Computed values

Q: What does ωB97M-V/SMD//B3LYP-D4 give for INT-2 in the H2O2-driven aqueous oxidation of the Ga-P bond of GaCl2(H2O)-PH2 representing GaP (3 further explicit waters, etchant at 1 mol/L, multistep oxidation; at this point: with the bond whole and a new group other than water on the metal)?
A: The Ga(central)–P(leaving) Wiberg index is 0.55, the central Ga atomic charge (IAO) is 0.88 e and the leaving-phosphorus IAO charge is 0.29 e.